B3 MgSe by DFT (r2SCAN) => theoretical density 3.26 g/cm^3, cohesive energy 3.59 eV atom⁻¹; vs lab value: MgSe (phase not stated): density 4.268 g/cm³, cohesive energy 662 kJ/mol (heats of formation)
Ru5WSi4 [P4/mmm] by DFT (r2SCAN) => theoretical density 10.41 g/cm^3, decomposition energy (negative if stable) 2 meV atom⁻¹, cohesive energy 6.36 eV atom⁻¹, Fermi-level density of states 0.25 per eV per atom
B33 NiHf by DFT (r2SCAN) => theoretical density 12.32 g/cm^3, decomposition energy (negative if stable) -75 meV atom⁻¹, cohesive energy 6.01 eV atom⁻¹, Fermi-level density of states 0.56 per eV per atom
Mo3Li2S4 [P1] by r²SCAN+rVV10 => theoretical density 4.88 g/cm^3, decomposition energy (negative if stable) -19 meV atom⁻¹, cohesive energy 4.81 eV atom⁻¹
MgB2O4 [C2/c] by DFT (r2SCAN) => theoretical density 3.33 g/cm^3, decomposition energy (negative if stable) 34 meV atom⁻¹, cohesive energy 6.36 eV atom⁻¹
Al2ZnSe2S2 [C2] by DFT (r2SCAN) => theoretical density 3.59 g/cm^3, decomposition energy (negative if stable) 9 meV atom⁻¹, cohesive energy 3.89 eV atom⁻¹
Nb2FeBa3O9 [P-3m1] by DFT (r2SCAN) => theoretical density 6.45 g/cm^3, decomposition energy (negative if stable) -3 meV atom⁻¹, cohesive energy 6.26 eV atom⁻¹
dolomite-type MgSnB2O6 by DFT (r2SCAN) => theoretical density 4.51 g/cm^3, decomposition energy (negative if stable) -22 meV atom⁻¹, cohesive energy 5.95 eV atom⁻¹
MgCa3O4 [R-3m] by DFT (r2SCAN) => theoretical density 3.43 g/cm^3, decomposition energy (negative if stable) 67 meV atom⁻¹, cohesive energy 5.51 eV atom⁻¹
Fe3C-type Pd3Si by DFT (r2SCAN) => theoretical density 9.94 g/cm^3, decomposition energy (negative if stable) -52 meV atom⁻¹, cohesive energy 4.85 eV atom⁻¹, Fermi-level density of states 0.20 per eV per atom; vs lab value: density 10.118 g/cm³ (X-ray)
MnIn2I8 [C2/c] by r²SCAN+U+rVV10 => theoretical density 4.81 g/cm^3, decomposition energy (negative if stable) 24 meV atom⁻¹
VSb4O12 [P1] by r²SCAN+U => theoretical density 5.94 g/cm^3, decomposition energy (negative if stable) 69 meV atom⁻¹
4H-SrMnO3 [P63/mmc] by r²SCAN+U => theoretical density 5.42 g/cm^3, decomposition energy (negative if stable) -30 meV atom⁻¹
Th2AlSi2 [Immm] by DFT (r2SCAN) => theoretical density 8.13 g/cm^3, decomposition energy (negative if stable) -16 meV atom⁻¹, cohesive energy 5.62 eV atom⁻¹, Fermi-level density of states 0.50 per eV per atom
ThTe [Pm-3m] by DFT (r2SCAN) => theoretical density 10.36 g/cm^3, decomposition energy (negative if stable) -58 meV atom⁻¹, cohesive energy 5.35 eV atom⁻¹, Fermi-level density of states 0.43 per eV per atom; vs lab value: density 10.65 g/cm³ (CsCl type, X-ray density)
NiAg6F12 [R-3] by DFT (r2SCAN) => theoretical density 5.80 g/cm^3, decomposition energy (negative if stable) 6 meV atom⁻¹, cohesive energy 3.13 eV atom⁻¹, Fermi-level density of states 0.38 per eV per atom